Simulation summary

## Zr6Ru5Pd (C2/m), Hf substituting for Zr (14-fold site), 1 in 12
BLYP results
DOS within ~0.4 eV of E_F: 0.591 states/eV per atom

## RhPd7 (No. 225)
PBEsol results
DOS within ~0.4 eV of E_F: 1.693 states/eV per atom

## Ca8Sb5Te (No. 82), arsenic replacing antimony (As_Sb) (site 1 of 2), on 1 of 10 sublattice sites
HSE06 results
DOS within ~0.4 eV of E_F: 0.406 states/eV per atom

## Fe5Ga2Si (No. 139), antimony replacing silicon (Sb_Si), on 1 of 4 sublattice sites
PBEsol results
DOS within ~0.4 eV of E_F: 0.884 states/eV per atom
spin polarization around the Fermi energy: 17.22 %
net spin magnetisation per cell: 11.01 μB
highest spin magnetic moment among all atomic sites: 2.345 μB